First-principles data

Formula	Space group	Functional	Formation energy [eV per atom]
triclinic La4Si4O13	P-1	DFT (r2SCAN)	-3.4